First-principles data

[DFT (PBEsol)] Pb2HfZrO6 (P4/mmm, no. 123): cell length a = 5.834 Å, cell parameter along the c axis = 4.125 Å, D_calc = 9.228 g/cc, mean NN distance = 2.228 Å
[DFT (PBE)] Ga3PAs2 (P3m1, no. 156), strained +0.75% in shear between [0001] and [1-100]: calculated band gap E_g = 0.51 eV
[DFT (PBE)] Ag2Y (Fd-3m, no. 227), lattice fixed to that of Li2Y: Poisson's ratio (Voigt–Reuss–Hill average) = 0.362, longitudinal acoustic velocity (polycrystalline average) = 3.185 km s⁻¹, v_t (polycrystal) = 1.481 km s⁻¹, θ_D^el = 172.8 K
[PET-OMAD-S (machine-learned potential)] SnGe2Si2 (R3m, no. 160): ΔH_f = 0.07 eV/atom